Computed values

DFT (r2SCAN) predicts that Cu at the Σ5 (310)[001] symmetric tilt grain boundary in fcc Ir (substituting for Ir 2.3 Å from the boundary plane, one solute atom per 0.94 nm²) (remark: this method missed its lab check) has an E$_{seg}$ relative to a substitutional site in bulk Ir (negative if bound) of 0.04 eV.